{"compound": "MnRh4Al5", "space_group": "P4/mmm", "method": "r2SCAN + spin-orbit coupling", "magnetic anisotropy constant [MJ/m³]": 0.40, "magnetic anisotropy energy [meV per magnetic atom]": 0.33, "magnetic anisotropy field [T]": 4.1, "magnetic hardness parameter": 2.86, "bound on the energy product [kJ/m³]": 12, "spin magnetisation [T]": 0.25}